Simulation summary

DD-r2SCAN predicts that a substitutional arsenic impurity at the hafnium site in monoclinic HfO2 (No. 14) (net spin 1 μB at charge -2 and 0 μB at charge -3) (remark: one charge is never the lowest (negative U); the same atoms are lower as another defect) has a transition level above valence band (-2/-3) of 5.66 eV and a transition level below conduction band (-2/-3) of 0.92 eV.
DD-r2SCAN gives a substitutional aluminum impurity at the scandium site in cubic O3Sc2 (No. 206) (in its lowest form at each charge) (remark: its two charges lie on unlike sites or axes; not checked against measurements) a transition level above valence band (+1/0) of 1.04 eV, a pressure coefficient of the transition level's height above the valence band (+1/0) of -15 meV/GPa and a pressure coefficient of the transition level's depth below the conduction band (+1/0) of 23 meV/GPa.
DD-RSH-CAM gives a substitutional rhenium impurity at the silicon site in sinoite (N2OSi2) (remark: spin-orbit coupling matters here, and is left out; less sure for a partly filled d or f shell; the host's gap may be too wide) a transition level above valence band (+2/+1) of 1.50 eV, a transition level below conduction band (+2/+1) of 6.61 eV, a transition level above valence band (+1/0) of 3.59 eV, a transition level below conduction band (+1/0) of 4.52 eV, a transition level above valence band (0/-1) of 5.44 eV and a transition level below conduction band (0/-1) of 2.67 eV.
dielectric-dependent range-separated hybrid r2SCAN gives S_Hf in free-standing monolayer 1T-HfS2 (remark: one charge is never the lowest in HSE06 (negative U); a charge is only barely stable; such values missed their lab check) a transition level above valence band (0/-1) of 2.27 eV, a transition level below conduction band (0/-1) of 0.79 eV, a transition level relative to the vacuum level (0/-1) of -5.23 eV, a transition level above valence band (-1/-2) of 2.33 eV, a transition level below conduction band (-1/-2) of 0.73 eV and a transition level relative to the vacuum level (-1/-2) of -5.17 eV.